Crystal  Theory  Calculated band gap [eV]
LT-LiCoO2  evGW0  3.4